Crystal; Case; Theory; Remark; Segregation energy from the same sort of site in bulk CoSi2 (negative if bound) (most stable site) [eV]
S substituting for Co at the Σ3 (112)[1-10] symmetric tilt grain boundary in fluorite CoSi2; 0.96 solute atoms per nm²; GGA-PBEsol; not checked against measurements; -0.61